DFT results

DD-PBE0 on HSE06 geometries run on sapphire (Al2O3), Ge substitutional on Al adjacent to a Hf substitutional on Al, charge -1, spin 1/2, about C3 symmetry, nucleus: Al with 6 O at 1.85 to 1.98 Å, 4.73 Å from the atom with the most spin, mean of 3 alike finished: aluminum-27 nuclear quadrupole coupling eQV_zz/h = 2.34 MHz, Voronoi atomic spin population ρ = 0.001 electrons
optB88-vdW//rev-vdW-DF2 run on Ni(CH2CHCH2)(CH2CHCH)(ads) → Ni(CH2CHCH2)(ads) + CH2CHCH(ads) on NiSi(010) (Ni–Si termination, axis order b < a < c) (remark: the same calculation in rev-vdW-DF2 missed its lab check) finished: activation energy from the adsorbed reactant = 0.65 eV
ωB97M-V//r2SCAN+rVV10 run on RuO4 adsorbed on GaN(0001) with OH on 3/4 of the top Ga atoms and H2O on the remaining 1/4, 0.95 intact molecules per nm² (remark: not checked against measurements; the slab has an unscreened polarization field; the surface is metastable, as it has a lower form) finished: adsorption energy (negative if bound) = -0.39 eV
ωB97M-V/C-PCM//B3LYP-D4 run on aqueous reaction of water with the SiO2 model cluster Si(OSiH3)2(OH)-OH that breaks the Si–O bond, associative reaction in pure water with 3 more waters included explicitly (remark: this method missed its lab check) finished: Gibbs energy of activation at 25 °C taken as the largest increase from the reactants or any preceding minimum = 96.6 kJ/mol, log10 of the Eyring rate constant per bond (s⁻¹) in pure water at 25 °C = -4.1